Computed values

r2SCAN + spin-orbit coupling run on Ag2PbSeS [I4cm, tetragonal] finished: energy separation of the spin-split valence bands = 20 meV, spin-splitting coefficient αVB = 0.68 eV Å, spin splitting of the conduction band = 150 meV, k-linear conduction-band spin-splitting coefficient = 2.1 eV Å